First-principles data

Ta5VRhNi (P1, #1) by HSE06 → near-Fermi-level density of states (DOS, window half-width ≈ 0.4 eV) 0.593 states/eV per atom